normal Si–Si bond plus one extra O atom near the interface of SiO2 with strain-relaxed Si0.25Ge0.75(001), d_int = 0.7 Å (in Si0.25Ge0.75, from interface #2) / DFT-HSE06 (remark: one site in one model; not checked against measurements) / passivation reaction energy (negative if exothermic) exchanging atoms with O2 molecules (Fermi level at mid-gap of Si0.25Ge0.75) -4.08 eV / passivation reaction energy (negative if exothermic) from H2O, releasing H2 (Fermi level at mid-gap of Si0.25Ge0.75) -1.47 eV
N vacancy plus O close to the interface between SiO2 and a polar face of GaN, 5.9 Å deep in GaN, interface 2, N-face (000-1) GaN/SiO2 / DFT-r2SCAN (remark: one site in one model; not checked against measurements) / passivation reaction energy (negative if exothermic) exchanging atoms with O2 molecules (Fermi level at mid-gap of GaN) -5.38 eV / passivation reaction energy (negative if exothermic) from H2O, releasing H2 (Fermi level at mid-gap of GaN) -2.89 eV